Calculated properties

VASP (PBEsol, Makov-Payne) predicts that defect complex of a threefold-coordinated vacancy and an adjacent aluminum impurity in HfO<sub>2</sub> at Δμ(O) = −3.9 eV has a relaxation energy (1st e⁻) of 1.03 eV, an effective correlation energy U of 0.276 eV and a binding energy (BE) of 1.27 eV.